When Ir$_3$Co$_4$ in Immm, #71 is calculated with PBEsol+DMFT, the max. long-lived d moment (PM state) is 0.477 μB, the maximum instantaneous local moment of a d shell is 1.562 μB and the mass enhancement factor is 1.604. When LaNi$_2$B$_2$C in I4/mmm, #139 is calculated with PBEsol+DMFT, the max. long-lived d moment (PM state) is 0.057 μB, the maximum instantaneous local moment of a d shell is 1.024 μB and the mass enhancement factor is 1.174. We ran PBEsol+DMFT on C6H6Cl6FeO9Ru2 in P-1 (at 1.5 GPa) and found that its max. long-lived d moment (PM state) is 3.861 μB and its maximum instantaneous local moment of a d shell is 3.879 μB. We ran PBEsol+DMFT on Ca$_2$CoO$_2$Cl$_2$ in I4/mmm, #139 and found that its max. long-lived d moment (PM state) is 2.814 μB and its maximum instantaneous local moment of a d shell is 2.850 μB. When Ir3Ni5 in Cmmm is calculated with PBEsol+DMFT, the max. long-lived d moment (PM state) is 0.227 μB, the maximum instantaneous local moment of a d shell is 1.066 μB and the mass enhancement factor is 1.419. We ran PBEsol+DMFT on CuGeF$_6$ in P$\bar{1}$, #2 and found that its max. long-lived d moment (PM state) is 0.969 μB and its maximum instantaneous local moment of a d shell is 0.986 μB. We ran PBEsol+DMFT on Nb$_3$ZnIn$_2$ in P4/mmm, #123 and found that its max. long-lived d moment (PM state) is 0.100 μB, its maximum instantaneous local moment of a d shell is 1.739 μB and its mass enhancement factor is 1.123. We ran PBEsol+DMFT on CuSe in I4/m and found that its max. long-lived d moment (PM state) is 0.010 μB, its maximum instantaneous local moment of a d shell is 0.436 μB and its mass enhancement factor is 1.008. When FeIrN$_4$ in P2$_1$2$_1$2, #18 is calculated with PBEsol+DMFT, the max. long-lived d moment (PM state) is 0.719 μB, the maximum instantaneous local moment of a d shell is 1.743 μB and the mass enhancement factor is 1.615. When TiMnGaC in P$\bar{6}$m2, #187 is calculated with PBEsol+DMFT, the max. long-lived d moment (PM state) is 0.808 μB, the maximum instantaneous local moment of a d shell is 2.068 μB and the mass enhancement factor is 1.774. When Fe$_5$Ge in P$\bar{3}$m1, #164 (-0.5% biaxial strain parallel to (11$\bar{2}$0)) is calculated with PBEsol+DMFT, the max. long-lived d moment (PM state) is 2.249 μB and the maximum instantaneous local moment of a d shell is 2.555 μB. When Co$_2$Ge in Pnma, #62 (under uniaxial strain of +0.8% in the [010] direction) is calculated with PBEsol+DMFT, the max. long-lived d moment (PM state) is 0.347 μB, the maximum instantaneous local moment of a d shell is 1.437 μB and the mass enhancement factor is 1.662.